Na5Dy4Si4O16F in I-4 was studied in DFT-r2SCAN, where its n(F 2p) per atom summed over filled states equals 5.6 and its occupied F 2p band centre relative to the VBM equals -3.28 eV.